Simulation summary

1. gas-phase dissociative electron attachment e⁻ + NiMe → Ni⁻ + CH3: ωB97M-V//ωB97X-D3(BJ) (remark: not checked against measurements; the double hybrid and the other functionals disagree) thermochemical threshold energy at 0 K 1.56 eV
2. gallium phosphide (space group F4̄3m, #216), antiphase boundary with (110) as its boundary plane, laterally shifted from the ideal geometry, under 2% biaxial tension in the fault plane: LDA on r²SCAN geometries (remark: not checked against measurements) fault energy 474 mJ/m²
3. bare Cu(111) surface, reaction Ru(tmm)(CO)3 → Ru(tmm)(CO)2* + CO* (Ru(tmm)(CO)3 = tricarbonyl(trimethylenemethane)ruthenium) at a full inhibitor layer of ethanol (bound by EtOH → C2H5O* + ½ H2; 4.7 per nm²), supercell area of 1.48 nm²: rev-vdW-DF2//r²SCAN+rVV10 (remark: not checked against measurements; the inhibitors move aside, over an unknown barrier; the top may be a constrained point on the way into the layer) transition-state energy (relative to the separated reactants) 1.26 eV, activation barrier (from the adsorbed state) 1.56 eV, shift of the transition-state energy by the inhibitor (inhibited less uninhibited surface, each at its best site) 1.33 eV
4. gadolinium-doped tetragonal HfO₂ (space group P42/nmc) with Gd on 12.5% of its cation sites and compensating vacancies on 3.12% of its O sites, on a (111) polar-phase template at +2% epitaxial strain, in its own energetically favored orientation, one Hf₂₈Gd₄O₆₂ quasirandom configuration: PBEsol (remark: the same calculation in r2SCAN+rVV10 missed its lab check; the tetragonal cell is distorted, and is tetragonal only on average) mean static permittivity (at fixed strain) 35.0, static permittivity normal to the film (at fixed strain, with its fourfold axis at about 55° to the film's normal) 27.1, lowest principal static permittivity (at fixed strain) 26.1, middle principal static permittivity (at fixed strain) 34.1, highest principal static permittivity (at fixed strain) 44.9
5. a-In–Ga–Zn–O with cation ratio In:Ga:Zn = 2:1:2, O atom (bonded to 4 In and 1 Zn; 3.53 Å from the defect) at an O vacancy holding one H (charge +1; as H on metal; the missing O was bonded to 2 Ga and 1 Zn; nearest metals Ga at 1.8 Å, Zn at 2.1 Å, Ga at 2.3 Å, Zn at 2.9 Å and In at 3.2 Å): r²SCAN (remark: not checked against measurements; a learned potential made the glass; without the cell's charged background, about 0.2 eV higher per unit of positive charge; with the core hole its sign may differ) initial-state O 1s binding-energy shift (relative to its element's mean in the defect-free film) -0.23 eV, initial-state O 1s binding-energy shift (relative to the same atom without the defect) -0.09 eV
6. amorphous In-Ga-Zn oxide (In:Ga:Zn = 2:1:1), In atom (bonded to 6 O; to 5 O without the defect; 2.62 Å from the defect) at interstitial H (charge -1; as a hydroxyl; nearest metals In at 2.4 Å, In at 2.6 Å, Zn at 2.6 Å, In at 2.6 Å and In at 3.3 Å): r²SCAN (remark: such values missed their lab check, which had only other elements; a learned potential made the glass; it may ionize in a larger cell; metals trap two of the electrons, and in HSE06 such forms are almost never as stable as charge +1) quadrupole coupling C_Q of ¹¹⁵In -121 MHz, field-gradient asymmetry η 0.75
7. a-SiO₂ with an OH site density of 4.1 sites/nm², reaction O-[C3H9Si]* + RuCp2 → O-Ru(C5H5)* + [C3H9Si]C5H5 (RuCp2 = bis(cyclopentadienyl)ruthenium) at a full inhibitor layer of (dimethylamino)trimethylsilane (bound by SiMe3(NMe2) + H* → SiC3H9* + C2H7N; 2.8 per nm²), A = 1.45 nm², P = 10 Pa: transition-state theory on r²SCAN+rVV10 (remark: not checked against measurements; a higher saddle may lie on the way; one patch of a glass that a learned potential made; the slab has a lower form; with estimated vibrations) log10 of the prefactor of the reaction from the adsorbed state in s⁻¹ (250 °C) 11.6, log10 of the rate constant of the reaction from the adsorbed state in s⁻¹ (250 °C) -27.1
8. bare Ru(0001) versus amorphous HfO2 with 6.7 OH per nm², initial uptake of tricarbonyl(trimethylenemethane)ruthenium after the inhibitor acetylacetone (enol) (100 Pa; a layer with a one-molecule gap in each cell wherever it stays), precursor at 10 Pa: transition-state theory on rev-vdW-DF2//r²SCAN+rVV10 (no better than guessing on published processes) (remark: this method missed its lab check on sticking probabilities; first steps on ideal surfaces, not a film's selectivity; one patch of a glass that a learned potential made; the limits are for a further step that takes 1 s or no time; this approach missed its lab check on selectivity; uptake on HfO2 may be too high; uptake on Ru(0001) is rough) lower limit of log10 of the uptake rate on Ru(0001) over that on HfO2 (150 °C) 24.2, lower limit of log10 of the uptake rate on Ru(0001) over that on HfO2 (250 °C) 19.7, upper limit of log10 of the uptake rate on Ru(0001) over that on HfO2 (150 °C) 26.7, upper limit of log10 of the uptake rate on Ru(0001) over that on HfO2 (250 °C) 21.5
9. Rh₂Si(111) slab (space group Pnma, #62), outer planes as cut: Si/Rh/Rh/Rh at depths of 0.0/0.6/0.8/1.0 Å, axes: 5.5 × 3.9 × 7.4 Å: optB88-vdW//rev-vdW-DF2 (remark: not checked against measurements) surface energy (at mid-range chemical potentials) 2.5 J/m²
10. h-BN-like Al₀.₇₅Sc₀.₂₅N with 4.17% B substitution on the cation sublattice, layers constrained to be planar, fully relaxed Al₃₄Sc₁₂B₂N₄₈ supercell, one special quasi-random structure: r²SCAN (remark: not checked against measurements) energy relative to the wurtzite phase 136.8 meV per formula unit
11. bond scission of adsorbed SiH₃OH that gives SiH₂OH* and H* on ruthenium (101̄5): r²SCAN+rVV10//rev-vdW-DF2 (remark: the same calculation in rev-vdW-DF2 missed its lab check; it probably has a faster way to split; no saddle, as the path falls straight to the products; a reactant or product has no intact minimum) energy of the proposed path's top relative to the gas-phase reactant -3.38 eV
12. initially bare cubic TaN(100), after replacing 2.6 N per nm² by O, reaction N(surface) + 1/2 O2(g) → O(surface) + 1/2 N2(g), 0.77 nm² cell: rev-vdW-DF2//r²SCAN+rVV10 (remark: not checked against measurements; a rebuilt layer, which a real surface needn't reach; r2SCAN+rVV10's magnetism here may be an artefact; the starting surface has a lower form) mean reaction energy (from zero up to this coverage) -2.56 eV
13. 4H-silicon carbide (space group P6₃mc, #186), complex of the F interstitial and the O interstitial (Fᵢ–Oᵢ), 4H polytype, charge +1, on the C site with 4 Si at 1.88 to 1.90 Å, atom: F with 1 C at 1.46 Å and 1 Si at 1.92 Å, part of the defect: PBEsol ΔSCF on r²SCAN geometries (remark: such values missed their lab check, which had only other elements) core-level F 1s binding-energy shift (relative to F on C's site at charge +1) 0.17 eV
14. the aqueous cleavage of the Ga-O bond of Ga(OH)2(H2O)-OGa(OH)2(H2O) (a cluster model of Ga2O3) by NH3, 3 further explicit waters, etchant at 1 mol/L, a path on which the metal first binds the new group: r²SCAN-D4/SMD//B3LYP-D4 (remark: this method missed its lab check; the change with temperature is unreliable; the metal has fewer neighbors than in many solids, so may react far more easily than its film; the metal may hold too few waters; ωB97M-V's barriers on metals are below measured ones; forms with a further bridge, which can be much lower, were left out) log10 of the Eyring rate per bond in s⁻¹ (80 °C, 1 mol/L of etchant) 6.9
15. hydrogenated amorphous silicon nitride (a-SiN:H, 20 at.% H, Si₄₄N₆₂H₂₆ supercell), reaction Si-H + NH3 → Si-NH2 + H2 of one molecule with one Si-H bond, at one 1.48 Å bond picked as typical, with the attacked Si bonded to H at 1.48, N at 1.71, N at 1.75 and N at 1.75 Å, and the leaving H to 1 Si, with the molecule beside it, before it reacts: r²SCAN+rVV10 (remark: the glass is a bond-switching model) distance from the attacked Si to the leaving H 1.48 Å, distance from the attacked Si to the molecule's N 3.52 Å, distance from the molecule's N to the transferred H 1.02 Å, distance from the leaving H to the transferred H 2.70 Å
16. Nb₅Ga₁₃ (space group Cmmm, #65), after r2SCAN structural relaxation, unit cell with c < a < b: r²SCAN + SOC ballistic conductance per area (across the (001) plane) 0.317 ×10¹⁵ S/m², ballistic conductance per area (across the (100) plane) 0.268 ×10¹⁵ S/m², ballistic conductance per area (across the (010) plane) 0.168 ×10¹⁵ S/m², ballistic conductance per area (across the (110) plane) 0.268 ×10¹⁵ S/m², ballistic conductance per area (across the (101) plane) 0.284 ×10¹⁵ S/m², ballistic conductance per area (across the (011) plane) 0.316 ×10¹⁵ S/m²
17. α-alumina (space group R3̄c, #167), Ag at the Al position (Ag_Al): r²SCAN with HSE06 band edges (remark: such peaks were too low in GaN) emission peak if radiative (electron capture at charge -1) 2.69 eV
18. a-As₂Se₃, reaction As-As + H2O → As-OH + H-As of one molecule with one As-As bond, at one 2.57 Å bond picked as typical, with the attacked As bonded to 2 Se and 1 As, and the leaving As to 2 Se and 1 As at angles of 96° and 97° to the bond: r²SCAN+rVV10 (remark: a learned potential made the glass; the highest of 2 saddles; a higher saddle may lie on the way) zero-point correction to the transition-state energy (relative to the free gas and the empty glass) -0.04 eV
19. Mo substituted at the Nb position in non-crystalline Ni₆₀Nb₄₀, mean of the per-site values: RPBE on r²SCAN geometries (remark: not checked against measurements; a learned potential made the glass; only 2 sites gave a value) substitution energy (against bulk Mo and bulk Nb) 0.47 eV
20. individual Rh adatom on Rh(111) with a 25% monolayer coverage of C: PBEsol (remark: not checked against measurements; the search for paths was incomplete; the added element's arrangement is assumed) hopping diffusion barrier in the easiest direction 1.614 eV
21. V(CF₃)Cl₃⁻(g) → V(CF₃)Cl₂⁻(g) + Cl(g): ωB97M-V//ωB97X-D3(BJ) (remark: not checked against measurements; far from the other functionals) dissociation energy at 0 K 4.19 eV
22. electron-attachment-induced CF₃CO loss from gas-phase (CF₃CO)₂O giving CF₃CO₂⁻, parent molecule: trifluoroacetic anhydride: r²SCAN-D4//ωB97X-D3(BJ) (remark: not checked against measurements) thermochemical threshold energy at 0 K -0.58 eV
23. surface-chlorinated monoclinic HfO₂(1̄11) (Cl coverage: 9.2 atoms/nm²), reaction Hf(acac)4* → Hf vacancy + Hf(acac)4(g) at a top Hf atom (originally bonded to 4 O and 3 Cl), cell area 1.31 nm²: ωB97M-V//r²SCAN+rVV10 (remark: not checked against measurements; a state may be metastable; crowded by its periodic images; includes the strain of a crowded layer; may include a rearrangement of the surface) desorption energy of the etch product 2.04 eV
24. Ti at the coincidence interface of Ru(0001) with Ti-terminated TiN(111), one solute atom per 1.01 nm², matched at 16:13 surface cells, rotated by 13.9°, TiN strained by 0.3% and 0.3%: PBEsol (remark: the same calculation in r2SCAN missed its lab check; an idealized interface, with no sites tried inside the TiN; the conductor would break within itself first) Rice-Wang change in the work of separation per solute atom (negative if embrittling) (solute on the Ru fracture surface) -0.33 eV
25. SrPt₂Cd₄ (space group P4₂/mnm, #136), r2SCAN-relaxed structure: r²SCAN ballistic conductance per area (across the (001) plane) 0.533 ×10¹⁵ S/m², ballistic conductance per area (across the (100) plane) 0.428 ×10¹⁵ S/m², ballistic conductance per area (across the (110) plane) 0.455 ×10¹⁵ S/m², ballistic conductance per area (across the (101) plane) 0.551 ×10¹⁵ S/m², ballistic conductance per area (across the (111) plane) 0.547 ×10¹⁵ S/m²
26. the reaction CH2C(C)CH* → CH2CC* + CH* on Al-terminated RuAl(100) precovered with 1.9 tmm per nm², 1.07 nm² cell, tmm: trimethylenemethane: harmonic transition-state theory on r²SCAN+rVV10//rev-vdW-DF2 (remark: the same calculation in rev-vdW-DF2 missed its lab check on clean surfaces' barriers; the barrier may be far too high, as the path may not begin at the reactant's lowest pose) log10 of the forward rate constant in s⁻¹ (200 °C) 1.4, log10 of the forward rate constant in s⁻¹ (300 °C) 3.6, log10 of the forward rate constant in s⁻¹ (400 °C) 5.0, log10 of the backward rate constant in s⁻¹ (300 °C, per site at unit coverages) 2.4
27. elementary step CH₃CH₂CH₂CH* → CH₃CH₂CH₂C* + H* at the Ni/Si-terminated (111) surface of NiSi: optB88-vdW//rev-vdW-DF2 (remark: the same calculation in rev-vdW-DF2 missed its lab check) activation barrier from the adsorbed reactant 1.14 eV
28. a-In–Ga–Zn–O with cation ratio In:Ga:Zn = 1:1:4, Zn atom (bonded to 4 O at 1.88 to 1.99 Å), defect-free quenched configuration #4: LAK on r²SCAN geometries (remark: such values missed their lab check; a learned potential made the glass) quadrupole coupling C_Q of ⁶⁷Zn 14.4 MHz
29. gas-phase ion-pair formation e⁻ + C6H5Br → Ph⁺ + Br⁻ + e⁻, parent molecule: bromobenzene: CCSD(T)//ωB97X-D3(BJ) (remark: not checked against measurements) thermochemical threshold energy at 0 K 8.45 eV
30. gaseous V(NEtMe)2, name: bis(ethylmethylamido)vanadium: ωB97X-D3(BJ) V-N distance (center to ligand) 1.942 Å, N-V-N angle 175 degrees
31. h-BN-like Ga₀.₇₅Sc₀.₂₅N with 12.5% In substitution on the cation sublattice, layers constrained to be planar, fully relaxed Ga₃₀Sc₁₂In₆N₄₈ supercell, one special quasi-random structure: r²SCAN+rVV10 (remark: not checked against measurements) lattice constant a 3.463 Å, lattice constant c 4.626 Å
32. entrance-channel complex of the gas-phase MoO₂I₂ + CH₃OH → MoO₂(CH₃O)I + HI protolysis, spin multiplicity 1: PBE0-D3(BJ)//ωB97X-D3(BJ) (remark: not checked against measurements) enthalpy at 298 K relative to the separated reactants -37.5 kJ/mol